Ca₂Ni₂Cu intermetallic (Immm, no. 71) by rMS-RPBEl (remark: doubtful: it includes the strain energy of another functional's geometry) => E_f -0.03 eV per atom